[PET-MAD-S 1.6 (machine-learned potential)] NaAgF₂ (space group P4/mmm): ΔH_mix relative to AgF (Fm3̄m) and NaF (Fm3̄m) = 41.34 meV/atom